DFT results

formula  space group  system  method  remark  result
gaseous TeMeCl  -  name: chloro(methyl)tellurium  CCSD(T)//ωB97X-D3(BJ)  not checked against measurements  vertical ionization energy 8.39 eV; adiabatic ionization energy 8.35 eV; vertical electron affinity 0.35 eV; adiabatic electron affinity 1.43 eV; anion vertical detachment energy 2.40 eV
alpha-aluminium oxide  -  phosphorus on the aluminum site, charge 0, C3 symmetry, atom: the defect's P, with 3 O as neighbours  HSE06 at r2SCAN's lattice  -  single-atom (Einstein) wavenumber (stiffest axis, with all other atoms held, 80-site cell, one k-point) 478 cm-1
Mo(C₆H₆)* → Mo* + C₆H₆* on the Mo(321) surface  -  -  RPBE//rev-vdW-DF2  the barrier may be far too high, as the path may not begin at the reactant's lowest pose; DFT didn't follow the whole path  activation barrier from the adsorbed reactant 0.90 eV
otherwise clean Si₀.₅Ge₀.₅(001)(2×1) of an unrelaxed epilayer lattice-locked to silicon, −2.0% biaxial strain  -  reaction H* + H* → H2(g) (recombinative desorption) at neighbouring atoms of two dimers in one row (Si-H and Ge-H), 2.36 nm² cell  r2SCAN+rVV10  not checked against measurements; one random arrangement of the alloy  reaction energy (to the separated products) 1.34 eV; reaction energy (to the adsorbed products, before desorption) 1.56 eV
α-trisilicon tetranitride  P31c  argon at an interstitial site  DD-RSH-CAM  the carriers may be the host's own; a lower state may be missing; this method missed its lab check  highest stable charge 0.00 e
Si(100)-(2×1):H with one H per dimer atom versus amorphous SiO₂ with 4.1 OH nm⁻²  -  initial uptake of tricarbonyl(trimethylenemethane)ruthenium after the inhibitor butylphosphonic acid (100 Pa; a full layer wherever it stays), precursor at 10 Pa  transition-state theory on ωB97M-V//r2SCAN+rVV10 (no better than guessing on published processes)  r2SCAN+rVV10 missed its lab check on sticking probabilities; first steps on ideal surfaces, not a film's selectivity; one patch of a glass that a learned potential made; the reference surface relaxed to a lower form; the slab has a lower form; this approach missed its lab check on selectivity; uptake on H-terminated Si is rough; uptake on SiO2 may be too high  log10 of the uptake rate on H-terminated Si over that on SiO2 (150 °C) 0.0; log10 of the uptake rate on H-terminated Si over that on SiO2 (250 °C) 0.4; log10 of the uptake rate on H-terminated Si over that on SiO2 (350 °C) 0.8
oxygen vacancy near the interface of a HfO₂/SiO₂ bilayer on (001)-oriented Si₀.₇₅Ge₀.₂₅ strained to the lattice parameter of Si  -  1.2 Å into the amorphous SiO2 from interface 1, the upper (001) face of Si0.75Ge0.25 against SiO2, total charge +1, reaction: among the atoms of Si-H-Si, a step that breaks Si-H and forms O-H  DFT-HSE06  one path at one site in one model; a more direct path may be much lower; the products have a lower arrangement; not checked against measurements  reverse barrier 1.21 eV
H-transfer step from adsorbed CCHCHCHC to the Rh(211) surface, CCHCHCHC* → CCHCHCC* + H*  -  -  RPBE//rev-vdW-DF2  -  activation barrier from the adsorbed reactant 1.13 eV
interstitial F atom in the vicinity of the a-HfO₂/a-InGa₃Zn₂O₈ interface  -  0.1 Å into the amorphous HfO2 from interface 1, bonded to 1 Hf + 1 Zn at charge +1, bonded to 2 Hf + 1 Zn at charge -1  HISS  one site in one model; the same calculation in HSE06 missed its lab check  transition level above valence band of amorphous InGa3Zn2O8 (+1/0) 1.92 eV; transition level above valence band of amorphous InGa3Zn2O8 (0/-1) 1.84 eV
molybdenum monophosphide (MoP)  P6̄m2  isolated 1.43 nm thick (0001) slab, 9 atomic layers, both faces Mo-terminated, 300 K, current along [11-20]  PBEsol + non-self-consistent spin-orbit coupling on rescaled r2SCAN geometries  not checked against measurements  ballistic conductance per width (Fermi level shifted by -0.2 eV) 13.6 G₀/nm; ballistic conductance per width (Fermi level shifted by -0.1 eV) 12.5 G₀/nm; ballistic conductance per width (Fermi level shifted by +0.1 eV) 10.6 G₀/nm; ballistic conductance per width (Fermi level shifted by +0.2 eV) 11.0 G₀/nm
gas-phase reaction Si(OiPr)4 → Si(OH)(OiPr)3 + propene  -  -  transition-state theory on PBE0-D3(BJ)  not checked against measurements  log10 of the high-pressure rate constant in s⁻¹ (200 °C) -12.9; log10 of the high-pressure rate constant in s⁻¹ (300 °C) -8.1; log10 of the high-pressure rate constant in s⁻¹ (400 °C) -4.7
orthorhombic Hf₀.₅Zr₀.₅O₂ sandwiched between two TiN(111) electrodes with 5.6 extra O/nm²  -  Ti atom (bonded to 1 O at 2.00 Å and 6 N at 2.12 to 2.23 Å; bonded to the added O; 2.5 Å into the electrode from the electrode's outer plane that the polarization points away from) at interstitial O (2.6 Å into the electrode from the electrode's outer plane that the polarization points towards) in a stack  r2SCAN ΔSCF  atoms' shifts narrowly missed their lab check; one small model of the interface; the oxide has a head-to-head domain wall  core-level Ti 2p3/2 binding energy (from the Fermi level, calibrated to one measured line) 455.57 eV; core-level Ti 2p binding-energy shift (relative to the mean line inside the electrode without the defect) 0.41 eV
amorphous HfO₂ with 6.7×10¹⁴ OH/cm²  -  reaction O-H* + HfCp(NMe2)3 → O-Hf(C5H5)(NMe2)2* + HNMe2 (HfCp(NMe2)3 = (cyclopentadienyl)tris(dimethylamido)hafnium), 1.19 nm² cell, gas at 10 Pa  transition-state theory on rev-vdW-DF2//r2SCAN+rVV10  this method missed its lab check on sticking probabilities; a lower path may exist; one patch of a glass that a learned potential made  log10 of the reverse rate constant in s⁻¹ (250 °C) 9.2; log10 of the reaction probability per collision (250 °C) 0.0
the reaction SiCH3* → CH3* + Si* on Si-terminated IrSi(011) (axes b < a < c)  -  -  harmonic transition-state theory on optB88-vdW//rev-vdW-DF2  the same calculation in rev-vdW-DF2 missed its lab check on barriers  log10 of the forward rate constant in s⁻¹ (200 °C) 0.2; log10 of the forward rate constant in s⁻¹ (300 °C) 2.3; log10 of the forward rate constant in s⁻¹ (400 °C) 3.8; log10 of the backward rate constant in s⁻¹ (300 °C, per site at unit coverages) 1.5
La-doped, O-deficient Pca2_1 HfO₂ with La on 6.25% of cation sites and O vacancies on 1.56% (charge-compensating) plus 3.12% (uncompensated) of the O sites  -  stress-free, one quasi-random Hf30La2O61 cell  DFT-PBEsol  not checked against measurements; the gap is narrow, which makes responses unsure  mean static permittivity (at fixed strain) 25.1; mean optical permittivity 6.34; static permittivity along the long axis a (at fixed strain) 21.9; static permittivity along b (at fixed strain) 27.6; static permittivity along the polar axis c (at fixed strain) 25.9
methylated amorphous SiO2 (a model of SiOCH), with 2.8 Si-CH3 and 1.4 OH per nm²  -  bis(2,4-dimethylpentadienyl)ruthenium adsorbed on a full inhibitor layer of bis(dimethylamino)dimethylsilane (bound by SiMe2(NMe2)2 + H* → SiC4H12N* + C2H7N; 0.7 per nm²), 1.45 nm² cell  transition-state theory on optB88-vdW//r2SCAN+rVV10  not checked against measurements; one patch of a glass that a learned potential made; the slab may have a lower form; with estimated vibrations  Arrhenius activation energy of molecular desorption (250 °C) 0.87 eV; log10 of the rate constant of molecular desorption in s⁻¹ (150 °C) 8.5; log10 of the rate constant of molecular desorption in s⁻¹ (250 °C) 10.5; log10 of the rate constant of molecular desorption in s⁻¹ (350 °C) 11.9
Cl-passivated Si(001)-(2×1) with one P atom immediately below the reaction site  -  reaction SiCl2(g) + Cl* → SiCl3* (insertion in a surface bond) at a surface Si atom, 2.36 nm² cell  r2SCAN+rVV10  not checked against measurements  adsorption energy before reaction (negative if bound) -0.31 eV; reaction energy (from the separated reactants to the product) -1.51 eV
intermediate minimum along the reaction coordinate for Ga–Sb scission by HBr in the water-solvated GaSb model cluster Ga(OH)₂(H₂O)-SbH₂  -  3 further explicit waters, etchant at 1 mol/L, its parts already together, direct path with no adduct; at this point: with the bond whole and no new group other than water on the metal  B3LYP-D4/C-PCM  -  Ga-Sb distance (bond to the leaving group) 2.668 Å
polar orthorhombic (Pca21) ZrO₂ with Sn on 18.8% of the cation sites  -  stress-free, one quasi-random Zr26Sn6O64 cell, uniform polarization reversal through the tetragonal structure  r2SCAN+rVV10  -  volume per cation site (at the transition state) 34.06 Å³; calculated band gap (at the transition state) 4.26 eV
missing O atom at the (110) 180° domain wall of ferroelectric orthorhombic Hf₀.₅Zr₀.₅O₂ (space group Pca2₁)  -  with the tetragonal pattern reversed and the polar layers in register, cations ordered in planes that alternate along c, charge +2, defect at (0.25, 0.25, 0.25) of the non-polar parent's cell, 4-fold O site, one defect per 74 Å² of wall  HSE06 on r2SCAN+rVV10 geometries  not checked against measurements; uncorrected for its images' field, which can attract the wall  binding energy to the wall (positive if they attract) 0.094 eV; size of its energy difference between the two domains 0.142 eV
wurtzite ZnO with 8.33% Ca on the cation sublattice  -  (0001) film at +3% biaxial strain, one quasi-random Zn44Ca4O48 cell  r2SCAN+rVV10  -  mean Bader charge of Zn 1.28 e; mean Bader charge of Ca 1.55 e; mean Bader charge of O -1.31 e
copper (Cu)  Fm3̄m  atomic H adsorbate on the (111)-oriented surface, unreconstructed, with the A step (close-packed, with a square microfacet), on the vicinal (557) surface with terraces 12.4 Å wide, one H per 7.6 Å of step, with H at the step, in an fcc hollow, bonded to 1 Cu of the terrace and 2 Cu of the step's foot  DFT-PBEsol  not checked against measurements; on a coarse k-mesh; may be a saddle  energy above its best site at the step 0.17 eV
amorphous 5:1:3 indium-gallium-zinc oxide  -  O atom (bonded to 4 In; 2.37 Å from the defect) at interstitial H (charge +1; as a hydroxyl; nearest metals Zn at 2.4 Å, In at 2.5 Å, In at 2.8 Å, In at 3.0 Å and In at 3.1 Å)  DFT-r2SCAN  such values missed their lab check; a learned potential made the glass  quadrupole coupling C_Q of ¹⁷O -2.42 MHz; field-gradient asymmetry η 0.72
aluminium nitride (AlN)  -  cadmium on the aluminum site, charge -1, no free-carrier scattering, 1e20 defects/cm³  HSE06 (partly with r2SCAN force constants) + T-matrix and Boltzmann transport  the same calculation in r2SCAN missed its lab check on dopants that give free carriers; the defect's scattering is probably a little low; from a small supercell, whose images affect the defect strongly  lattice thermal conductivity at 300 K (perpendicular to c) 131 W/(m K); lattice thermal conductivity at 300 K (along c) 132 W/(m K)